Crystal	Symmetry	Case	Theory	Remark	Result
MgPt$_3$O$_6$	Cmmm, no. 65	V$_\text{Pt}$ defect, 2b (0.5, 0, 0), μ$_i$ set by the competing phases the host would decompose into	r²SCAN with HSE06 band edges	further charges may be stable	formation energy with the Fermi level at midgap 1.37 eV
MgZnSe2	I-42d	Mg vacancy	r²SCAN+rVV10 with HSE06 band edges	further charges may be stable	zero-phonon line for electron capture in charge state -1 1.49 eV; relaxation energy for electron capture in charge state -1 0.48 eV; mean phonon energy ħω for electron capture at q = -1 22 meV; Huang–Rhys factor (lower bound) for electron capture in the -1 charge state 21.9; classical barrier for nonradiative electron capture in the -1 charge state 0.54 eV; peak emission energy E$_{em}$ for electron capture at charge -1 (if radiative) 1.01 eV
LaBiO$_4$	C2/c, no. 15	Sn$_\text{Bi}$ defect	r²SCAN with HSE06 band edges	further charges may be stable	no. of unpaired electrons for defect charge +3 0.00; no. of unpaired electrons for defect charge 0 1; no. of unpaired electrons for defect charge -1 0.00
Ni0.75Mn0.25O	Fm-3m	random alloy	r²SCAN+U	-	mean magnitude of m$_s$(Ni) inside atomic spheres 1.65 Bohr magnetons; mean magnitude of m$_s$(Mn) inside atomic spheres 4.16 Bohr magnetons
SrTiSi$_3$O$_9$	P$\bar{6}$c2, no. 188	(10$\bar{1}$2) facet, O-terminated, with O and O beneath and, on the other side, O-terminated, with Si beneath	DFT-r2SCAN	-	avg. surface energy γ$_s$ 1.32 J m-2; isotropic part of the mean tensile surface stress 0.3 N/m
GeSeS	P2$_1$/c, no. 14	S$_\text{i}$ defect	r²SCAN+rVV10 with HSE06 band edges	-	zero-phonon line for electron capture in charge state +1 2.24 eV; relaxation energy for electron capture in charge state +1 0.26 eV; mean phonon energy ħω for electron capture at q = +1 32 meV; Huang–Rhys factor (lower bound) for electron capture in the +1 charge state 8.0; classical barrier for nonradiative electron capture in the +1 charge state 3.86 eV; peak emission energy E$_{em}$ for electron capture at charge +1 (if radiative) 1.99 eV
Si$_2$ON$_2$	Cmc2$_1$, no. 36	Mo$_\text{Si}$ defect	DFT-HSE06	-	full width at half maximum of the emission band at 300 K for electron capture at charge +1 0.76 eV
orthorhombic Mo$_2$C	-	dilute Ti$_\text{Mo}$ defect	DFT-r2SCAN	with a chemical potential of -0.08 eV for the replaced atom	solution enthalpy referenced to the pure solute element -1.58 eV
Mg13Al14	Im-3m	(211) surface, ending in MgAl (out of MgAl3) over Al, Mg2Al2, 2 Al (out of MgAl3) and 2 Mg	DFT-r2SCAN	-	Δz of surface Al (positive away from the slab center) -0.09 angstrom; Δz of surface Mg (positive away from the slab center) 0.12 angstrom
Ba$_6$IrN	C2/m, no. 12	-	r²SCAN+rVV10	-	ΔE$_f$ -0.3 eV atom⁻¹
Zr$_8$N$_5$	P$\bar{4}$m2, no. 115	(001) facet, ZrN-terminated, with Zr beneath	DFT-r2SCAN	-	work function 3.2 eV
wurtzite AlN	-	Ga$_\text{Al}$–Si$_\text{Al}$ center	PBE0	-	(+/−) CTL above the VBM 5.80 eV
high-temperature GeSe$_2$	-	Sb$_\text{Ge}$ defect, 4e site (0.16, 0.5, 0.3)	r²SCAN+rVV10 with HSE06 band edges	-	zero-phonon line for electron capture in charge state +1 1.42 eV; relaxation energy for electron capture in charge state +1 0.48 eV; mean phonon energy ħω for electron capture at q = +1 21 meV; Huang–Rhys factor (lower bound) for electron capture in the +1 charge state 22.7; classical barrier for nonradiative electron capture in the +1 charge state 0.46 eV; peak emission energy E$_{em}$ for electron capture at charge +1 (if radiative) 0.94 eV
NiPtF$_2$	R$\bar{3}$m, no. 166	(01$\bar{1}$5) facet, Pt-terminated, with F beneath	r²SCAN+rVV10	-	work function 5.1 eV
LaCo$_2$As$_2$	I4/mmm, no. 139	(001) facet, terminated by half a layer of La, with As beneath	DFT-r2SCAN	-	mean of the two principal surface stresses (tension positive) 0.6 N/m
NbCuGa$_2$	P4/mmm, no. 123	(111) facet, NbCuGa$_2$-terminated, with NbCuGa$_2$ beneath	DFT-r2SCAN	-	Δz of surface Ga (positive away from the slab center) 0.21 angstrom; Δz of surface Nb (positive away from the slab center) -0.15 angstrom; Δz of surface Cu (positive away from the slab center) 0.06 angstrom